the aqueous cleavage of the Ge-O bond of Ge(GeH3)3-OGeH3 (a cluster model of germanium's native oxide) by H2O2 (keeping its O-O bond) (3 further explicit waters, etchant at 1 mol/L, direct path with no adduct) was studied in ωB97M-V/C-PCM//B3LYP-D4 (remark: this method missed its lab check), where its ΔG of the reactant complex vs. separated reactants (25 °C) equals 28.9 kJ/mol and its relative Gibbs energy of the post-reaction complex (25 °C, separated reactants as zero) equals 31.3 kJ/mol.

Within RPBE//r2SCAN+rVV10, the etch step *Ga + *OH + HBr(g) → *Ga-Br + H2O(g) (HBr turning OH into H2O; once the site has reacted with 1 HBr) on adsorbate-free β-Ga₂O₃(010) (1.37 nm² surface cell) (remark: not checked against measurements; a barrierless path may exist; the barrier may be largely the molecule's release from another site; the surface is metastable, as it has a lower form) is found to have an activation energy from the adsorbed state of 0.41 eV, an energy of the transition state with respect to the infinitely separated reactants of 0.34 eV and a backward activation energy Ea,b (adsorbed products as reference) of 0.97 eV.

Within HSE06 on r2SCAN geometries, an O atom (bonded to 4 Zn; 3.02 Å from the defect) at an O vacancy holding two H (charge +2; as one H on metal and a hydroxyl; the missing O was bonded to 1 In and 3 Zn; nearest metals In at 1.9 Å, Zn at 2.2 Å, Zn at 2.2 Å, Zn at 2.3 Å and In at 3.3 Å) in amorphous oxide of In and Zn in the atomic ratio 1:3 (remark: such values missed their lab check; a learned potential made the glass) is found to have an oxygen-17 quadrupolar coupling C_Q of 2.20 MHz.

Within r2SCAN ΔSCF on HSE06 geometries, a Si atom (bonded to 4 O at 1.60 to 1.75 Å; 2.7 Å from the defect's centre; 2.7 Å into the amorphous SiO2 from the interface) at an O vacancy (charge +2; 4.3 Å into the amorphous SiO2 from the interface) in a stack of SiO2 on GaN(1-100) (remark: atoms' shifts narrowly missed their lab check; one small model of the interface; the frozen core made Si's shifts 12% too large in test molecules) is found to have a Si 2p XPS peak shift toward higher binding energy from the average position inside the amorphous SiO₂ before the defect is introduced of 1.52 eV.

Within r2SCAN+rVV10, the reaction Ge2H5* + H* → GeH2* + GeH4(g) (elimination from an adsorbed fragment; the group's GeH3 leaves with the other site's H, and its Ge atom bonds to that site) at the two atoms of one dimer (Si-Ge2H5 and Si-H) on (2×1)-reconstructed Si(001) slab with the remaining surface sites capped by H atoms (2.36 nm² supercell) (remark: not checked against measurements; other bonds change too) is found to have a ΔE_rxn (to separated products) of 1.68 eV, a reaction energy with the products still adsorbed of 1.44 eV and a desorption energy of the gaseous byproduct of 0.24 eV.

Ta on Ga's site in zinc-blende GaAs (space group F-43m) (net spin 0 μB at charge +2 and 1 μB at charge +1) was studied in r²SCAN (remark: such barriers missed their lab check, and real ones can be far lower), where its electron capture barrier from Marcus theory (initial charge state +2) equals 1.66 eV, its classical h⁺ capture barrier (CCD curve crossing, q_initial = +1) equals 0.01 eV and its Marcus barrier for hole capture in charge state +1 equals 0.01 eV.

Within PBEsol, the band of the rock of CH3 bonded to Si (the 3rd highest in wavenumber of 3 such; one mode per cell) at the reacting site after the step O-H* + SiMe3(NMe2) → O-SiMe3* + HNMe2 on hydroxylated monoclinic HfO2(001), with 7.6 bridging OH per nm² (1.1 nm² cell) (remark: not checked against measurements; the product may have lower forms) is found to have an infrared intensity per cell for polarization perpendicular to the surface of 0.0 km/mol.

the Mo atom adsorbed on Si-terminated MoSi₂(112) (C11b phase) (surface atoms displaced to the lowest-energy structure found in the as-cut cell) was studied in r2SCAN + transition-state theory with r2SCAN vibrations (remark: this method missed its lab check on pure metals' adatoms; a lower path may exist; may depend on the cell's size; uses lower magnetic states in which it wasn't relaxed; this form of the face wouldn't be stable in equilibrium; may not be converged with the cell's size), where its log10 surface mass diffusivity δD [cm³/s], stoichiometric crystal, across [111̄], 100 °C equals -60.5, its log10 surface mass diffusivity δD [cm³/s], stoichiometric crystal, across [111̄], 300 °C equals -42.2 and its log10 surface mass diffusivity δD [cm³/s], stoichiometric crystal, across [111̄], 400 °C equals -37.1.

One impact of a neutral 50 eV Ar atom on free sheet of graphene (target at 0 K, bombarded at normal incidence, line of incidence 1.10 and 1.11 Å from two C atoms in the top surface plane, depth zero at the highest host atom, negative on the vacuum side) was studied in r2SCAN molecular dynamics (remark: one trajectory, not a mean), where its slab kinetic energy at 396.9 fs equals 14.46 eV.

Within BEEF-vdW on rev-vdW-DF2 geometries, an ordered monolayer of the phosphonic acid C10H6F17O3P (R-PO(OH)2 → RPO3H* + H*, R = 1H,1H,2H,2H-perfluorodecyl, H* on a surface anion) on bare hexagonal La2O3(0001) (remark: not checked against measurements; a small difference, which magnifies errors; at one density or more, protons moved, so the layer isn't quite the equation's product; at one density or more, includes a rearrangement of the surface) is found to have a reaction energy ΔEr per molecule inserted into the monolayer (from 2.49 to 2.99 molecules/nm², negative if downhill) of -3.8 eV and a reaction energy ΔEr per molecule inserted into the monolayer (from 2.99 to 3.74 molecules/nm², negative if downhill) of -2.6 eV.

Within r²SCAN, an O vacancy near the interface of SiO2 on the polar faces of 4H-SiC (3.5 Å into the amorphous SiO2 from interface 1, the Si face, (0001), of 4H-SiC against SiO2, total charge 0, reaction: Si-Si + HF → Si-F + H-Si) (remark: one path at one site in one model; only one step of a longer route, starting from an intermediate; only H's modes are counted; not checked against measurements) is found to have a ΔZPE of the forward barrier for H of -0.129 eV, a zero-point energy contribution to the forward reaction barrier for deuterium of -0.091 eV, a ZPVE correction to the reverse reaction barrier with H of -0.120 eV, a ΔZPE of the reverse barrier with deuterium of -0.085 eV, a ZPE(final state) − ZPE(initial state), H isotope of -0.008 eV and a ZPE correction to ΔE_rxn with D in place of H of -0.006 eV.

Si₃H₈(ads) → SiH₃SiH₂(ads) + SiH₃(ads) on Si-terminated WSi₂(112) (tetragonal phase) precovered with 4.8×10¹⁴ CH₃ per cm² (surface cell area 1.24 nm²) was studied in harmonic transition-state theory on optB88-vdW//rev-vdW-DF2 (remark: the same calculation in rev-vdW-DF2 missed its lab check on clean surfaces' barriers; the layer rearranges into a higher form than its reference, and a lower one may exist; the barrier may be too high, as the path starts above the reactants' lowest state; DFT didn't follow the whole path), where its log10 kb (s⁻¹ per site, unit coverages) at 300 °C equals 4.5.

Hf₀.₅Zr₀.₅O₂ in the tetragonal P42/nmc structure with Ba replacing 6.25% of the cations, charge-balanced by vacancies on 3.12% of the O sites (lattice-matched to the polar phase's (111) plane under 0% biaxial strain, own minimum-energy orientation, cation disorder from a single Hf₁₅Zr₁₅Ba₂O₆₂ SQS) was studied in r2SCAN+rVV10 (remark: the tetragonal cell is distorted, and is tetragonal only on average), where its effective coordination of O atoms equals 3.3 and its d_mean(O), bond length equals 2.149 Å.

A Ga atom (neighbours O at 1.84, 1.89, 1.89, 1.93 and 2.23 Å; nearest metal Ga at 2.86 Å; 3.77 Å from the defect) at an O vacancy (charge +2; the missing O was bonded to 3 Ga; nearest metals Ga at 2.1 Å, Ga at 2.6 Å, Ga at 2.7 Å, Ga at 2.9 Å and Ga at 3.8 Å) in amorphous oxide of Ga and Zn in the atomic ratio 5:1 was studied in r²SCAN (remark: not checked against measurements; a learned potential made the glass; includes a lasting rearrangement of the glass; without the cell's charged background, about 0.2 eV higher per unit of positive charge; with the core hole its sign may differ), where its initial-state ΔBE(Ga 1s) vs. the Ga mean in the defect-free film equals 0.07 eV and its initial-state chemical shift of the Ga 1s XPS binding energy from the same atom's defect-free value equals 0.62 eV.

Within LAK on r2SCAN geometries, an O atom (bonded to 1 In and 3 Zn; 3.74 Å from the defect) at an O vacancy (charge +2; the missing O was bonded to 2 In and 2 Zn; nearest metals Zn at 2.1 Å, In at 2.2 Å, In at 2.6 Å, Zn at 2.8 Å and Zn at 3.1 Å) in a-InGaZnO (In:Ga:Zn = 5:1:6) (remark: such values missed their lab check; a learned potential made the glass; the sign means little, as η is near 1) is found to have an oxygen-17 quadrupolar coupling C_Q of -1.47 MHz.

The band of the O-H stretch of weakly hydrogen-bonded OH bonded to Ga and Si (one mode per cell) at the reacting site before the step Ga-O-H* + HfCl4 → Ga-O-HfCl3* + HCl (earlier: GaMe3 binds at O-H and loses Me as CH4, then H2O replaces the grafted group's Me with OH, releasing CH4 (twice)) on (101)-oriented alpha-cristobalite SiO₂ with 4.9 Q3 Si-OH surface sites per nm² (cell area 1.6 nm²) was studied in r2SCAN+rVV10 (remark: not checked against measurements), where its infrared intensity per cell for polarization perpendicular to the surface equals 0.8 km/mol.

a free-standing (001) slab of polar orthorhombic (Pca21) Hf₀.₅Zr₀.₅O₂ with 6 cation layers (polar axis along c, alternating Hf/Zr layers, 1 F⁻ added to the positive face and 1 F substituted for O on the negative face per 1×2 cell (53 Å²)) was studied in HSE06 on r2SCAN+rVV10 geometries (remark: not checked against measurements; the k-mesh can miss a band edge), where its electron affinity of the P− face measured from the bulk EC equals 2.85 eV.

Within rev-vdW-DF2, the band of the torsion of NH2 bonded to Si (mixed with the wag of NH2 bonded to Si; one mode per cell) at the reacting site before the step N-H* + N-Hf(NH2)3* → (N)2Hf(NH2)2* + NH3 (earlier: HfCl4 binds at N-H and loses Cl as HCl, then NH3 replaces the grafted group's Cl with NH2, releasing HCl (three times)) on β-phase Si₃N₄ (0001) surface with areal densities of 6.0 NH₂/nm² and 6.0 NH/nm² (cell area 1.5 nm²) (remark: such values missed their lab check in r2SCAN+rVV10) is found to have a harmonic vibrational frequency of 725 cm-1.

Within r2SCAN+rVV10, ZrCl₄ on the clean W-terminated WC(0001) surface (adsorbed without dissociation, 1.14/nm²) (remark: partly dissociated, with a bond stretched by over 18%; at best metastable, as a reacted form is lower in r2SCAN+rVV10) is found to have a net charge of the adsorbed species by Bader partitioning of -0.77 e and an adsorbate-induced work function change of -0.35 eV.

the H-abstraction step of adsorbed Mo((CH₃)₃CN)2(N(CH₃)₂)2 on Mo(110) at an Al areal density of 14.3 nm⁻², yielding Mo(CH₃C(CH₂)(CH₃)N)((CH₃)₃CN)(N(CH₃)₂)2* and H* (surface cell area 1.75 nm²) was studied in RPBE//rev-vdW-DF2 (remark: the reactant is unbound in this method, so this means little), where its transition-state energy relative to the adsorbed reactant equals 1.34 eV.

gaseous IrO2Br2 (name: dibromodioxoiridium) was studied in binary-encounter-Bethe (BEB) theory on G0W0 levels//ωB97X-D3(BJ) (remark: not checked against measurements), where its 70 eV total electron ionisation (EI) cross-section equals 16.0 Å², its 100 eV total electron ionisation (EI) cross-section equals 15.7 Å², its 200 eV total electron ionisation (EI) cross-section equals 12.6 Å², its 500 eV total electron ionisation (EI) cross-section equals 7.52 Å² and its 1000 eV total electron ionisation (EI) cross-section equals 4.59 Å².

Within r2SCAN+rVV10, a top Sn atom (originally bonded to 6 F) carrying 1 OH (the surface has 1 F fewer) on SnF4(001) (1.65 nm² cell) is found to have a Bader partial charge on the tin atom of 2.83 e, a Q_Bader(ligands, total) of -0.62 e, a Δz(Sn), outward positive of 0.09 Å, a minimum Sn-surface bond length of 2.03 Å and a number of unbroken bonds between the Sn atom and the surface of 3.

F on O's site next to Ti on Hf's site in HfSiO4 (space group I41/amd) (in its lowest form at each charge) was studied in r²SCAN (remark: not checked against measurements), where its trace of the relaxation volume tensor for q = +1, EF at the VBM equals -5.3 Å^3, its relaxation volume for q = +1, EF at the CBM equals -1.3 Å^3, its change in formation energy per unit tensile biaxial strain in the (001) plane for charge state +1 with the Fermi level at the valence band maximum equals 140 meV/%, its dE_f/dε for uniaxial stress ∥ [100] (ε > 0 in tension, q = +1, EF = E_VBM, min. over orientations) equals 37 meV/% and its max. dE_f/dε over orientations (uniaxial stress ∥ [100], tensile ε > 0, q = +1, EF = E_VBM) equals 97 meV/%.

Within HSE06, tetragonal (P42/nmc) HfO2 with La on 6.25% of the cation sites and V on 6.25% of the cation sites (stress-free, one quasi-random Hf28La2V2O64 cell) (remark: not checked against measurements; the tetragonal cell is distorted, and is tetragonal only on average) is found to have a calculated energy gap (counting any defect levels) of 4.11 eV.

Within PBEsol, the band of the antisymmetric W-F stretch of F bonded to W (the higher in wavenumber of 2 such; one mode per cell) at the reacting site before the step O-WF5* + H2O → O-WF4(OH)* + HF (earlier: WF6 binds at O-H and loses F as HF) on amorphous InGaZnO₄ surface with 6.9 OH groups per nm² (cell area 1.2 nm²) (remark: such values missed their lab check in r2SCAN+rVV10; one small patch, and a learned potential made the glass; less sure, as it couples to atoms that were held) is found to have a harmonic vibrational frequency of 576 cm-1.

An ordered monolayer of the amine C18H39N (R-NH2 → RNH2*, R = octadecyl) on clean Ni(111) (packing density 3.85 molecules/nm², 1 per supercell) was studied in rev-vdW-DF2 (remark: not checked against measurements), where its per-molecule reaction energy ΔEr (from the uncoated surface and gaseous reactant, ΔEr < 0 favorable) equals -2.25 eV, its area-normalized reaction energy with respect to the uncoated substrate and the vapor (negative values favorable) equals -8.7 eV/nm² and its work function of the bare surface equals 5.38 eV.

Within RPBE//rev-vdW-DF2, cyclo[C(CHO)CHCHCHCH]* + * → cyclo[C(CO)CHCHCHCH]* + H* over Pt(111) (remark: not checked against measurements) is found to have a reaction energy with each species adsorbed separately of -0.63 eV.

Within transition-state theory on RPBE with r2SCAN+rVV10's prefactor, a single F atom adsorbed on Ag(100) (remark: the same calculation in r2SCAN+rVV10 missed its lab check on barriers; only a scale, as the barrier is under 3 kT) is found to have a hopping rate per path in the easiest direction at 25 °C of 1.1e+11 s⁻¹, a hopping rate per path in the easiest direction at 100 °C of 1.9e+11 s⁻¹, a hopping rate per path in the easiest direction at 250 °C of 3.6e+11 s⁻¹ and a hopping rate per path in the easiest direction at 400 °C of 5.1e+11 s⁻¹.

Within r2SCAN ΔSCF, Ge on Y's site next to Ge on Y's site in cubic Y2O3 (space group Ia-3) (charge 0, on the Y site with 6 O at 2.25 to 2.33 Å and the Y site with 6 O at 2.28 Å, atom: Ge with 4 O at 1.77 to 1.82 Å, part of the defect) (remark: such values missed their lab check) is found to have a Ge 2p core-level binding energy shift relative to substitutional Ge on the Y site in charge state +1 of -0.41 eV, an initial-state Ge 2p binding-energy shift with respect to the Ge_Y defect with charge +1 of -0.43 eV and a final-state contribution to the Ge 2p core-level shift relative to Ge on the Y site in charge state +1 of 0.02 eV.

Mg_5 cluster adsorbed on Ir(111) (lowest total energy among the structures sampled, no cluster-surface reaction) was studied in PBEsol (remark: the same calculation in r2SCAN+rVV10 missed its lab check), where its per-atom dissociation energy of the supported cluster into isolated adatoms equals -0.15 eV, its energy to remove one atom from the cluster as an isolated adatom equals -0.18 eV, its energy per atom relative to the bulk metal equals -0.95 eV, its mean adsorption energy per atom relative to free atoms (positive = exothermic) equals 2.67 eV and its E_3 + E_2 − EN (adsorbed clusters, N the total number of atoms) equals -0.24 eV.

the transition state for H penetration into the Cu(100) surface (the weakest-bound atom of a 15.4 H atoms/nm² adlayer (9 per cell), others kept on the surface, between its most stable site within 2.15 Å below the surface and that 2.15–4.3 Å deep) was studied in rev-vdW-DF2 (remark: the saddle leads to a state with another adatom moved), where its vibrational wavenumber of H in the frozen host (lower of two modes normal to the path) equals 1331 cm-1 and its H local vibrational mode (LVM) frequency, higher of two normal to the migration path, host frozen equals 1468 cm-1.

The vacancy-Zr pair (V_Al–Zr_Al) in 2H-aluminum nitride (charge -1, spin 1/2, about C1 symmetry, nucleus: Al with 4 N at 1.87 to 1.89 Å, 1.87 Å from the atom with the most spin) was studied in PBEsol on HSE06 geometries (remark: the isotropic part lacks core polarization), where its isotropic ²⁷Al HFCC equals -21.5 MHz and its axial part b of the aluminum-27 hyperfine interaction (A∥ = A_iso + 2b) equals 1.16 MHz.